Simulation summary

Q: What does GGA-PBEsol give for SnGeCSi9 (space group Cm) (remark: doubtful: the cell and its end members may not have kept one structure)?
A: The mixing energy relative to SnGe2Si9 and SnC2Si9 in the Cm structure is 16.67 meV/atom.